First-principles data

| Compound | Space group | Case | Method | Result |
|---|---|---|---|---|
| monoclinic ordered Be3As1.5P0.5 | C2, monoclinic | - | r²SCAN | formation energy -0.21 eV/atom |
| tetragonal BaBeO2 | I4/mcm, tetragonal | - | diffusion Monte Carlo on cohesion (with LDA's fixed nodes, against r2SCAN+rVV10) | correction by diffusion Monte Carlo to the cohesive energy -0.27 eV per atom |
| orthorhombic F4Hf3O4 | Cmmm, orthorhombic | - | PBE0 | theoretical band gap 6.77 eV |
| trigonal Cl6ReV | P-31m, trigonal | element: V | r2SCAN+U+V (U and V by linear response) | largest moment of an atom by r2SCAN+U+V 2.45 μB |
| orthorhombic BrGaTe | Pnnm, orthorhombic | - | HSE06 | theoretical band gap 2.92 eV |
| SrCu2CoOSe2 | C2 | - | r²SCAN | theoretical least direct gap 0.80 eV |
| monoclinic BrO4PTh | P2_1/c, monoclinic | - | r2SCAN+rVV10 | density 6.03 g/cm³; cohesive energy 6.28 eV/atom |
| tetragonal AgF2 | P4_2/mnm, tetragonal | - | r²SCAN | magnetic moment 0.00 μB/atom |